Calculated properties

Crystal  Space group  System  Functional  Seebeck coefficient (1e+18 cm⁻³ doping, 300 K) [μV K⁻¹]  Seebeck coefficient (1e+19 cm⁻³ doping, 300 K) [μV K⁻¹]  Seebeck coefficient (1e+20 cm⁻³ doping, 300 K) [μV K⁻¹]  Seebeck coefficient (1e+21 cm⁻³ doping, 300 K) [μV K⁻¹]
SrAl₂Sb₂  No. 166  electrons as charge carriers  HSE06 + SOC  -498  -304  -126  -29